triclinic ordered K$_2$NaAlAs$_{1.5}$P$_{0.5}$ (#1), neutral Na vacancy ($\mathrm{V_{Na}}$), 24 atoms per supercell, pure elements as reference | PET-OMat-S (machine-learned potential) | ΔE$_f$: 1.17 eV
tetragonal ordered Hf$_{0.25}$Zr$_{0.75}$O$_2$ (#111) | PBE | ΔE$_f$: -3.45 eV per atom
monoclinic BiBrCdS$_2$ (#12), (100) surface plane, 13.2 Å thick layer | revPBE | ionization potential: 4.88 eV
Cl$_4$Cr$_2$FeInO$_4$, 2D form | r2SCAN (remark: not the ground state; doubtful: it includes the strain energy of another functional's geometry) | alloy formation energy referenced to the corresponding InCr$_3$O$_4$Cl$_4$ and InFe$_3$O$_4$Cl$_4$ sheets: 0.884 meV per atom
orthorhombic BIn$_3$NP$_3$ (#38) | PET-OMAD-S (machine-learned potential) | volume per atom: 19.0 Å^3/atom
FeCoNi2 (P4mm) | PBEsol | volume per atom: 10.6 Å^3/atom
TiMoGeSi3 (C2), (100) surface, 4.1 Å film | PBEsol | surface energy: 1.80 J m-2
Ti2Pt2GeSi (R3m), (11-20) surface, 4.2 Å film | PBEsol | calculated E$_g$: 0.00 eV